Computed values

* Ni8AuCuSn2 (space group P3m1): HSE formation energy per atom -0.01 eV atom⁻¹
* Zr3Nb5Si8 (space group Pm): PET-MAD-S 1.6 (machine-learned potential) modulus of rigidity (Hill average) 104.6 GPa, E_VRH 259.5 GPa, VRH Poisson's ratio 0.240, longitudinal wave speed cL in a polycrystal 7.012 km s⁻¹, transverse acoustic velocity vT in polycrystalline form 4.099 km s⁻¹, elastic Debye temperature θD 536.5 K
* Sr4Cu6AlGa (space group Fmm2): HISS calculated band-gap energy 0.00 eV
* Co4WAl5 (space group P4/mmm): GGA-PBEsol compression modulus 193 GPa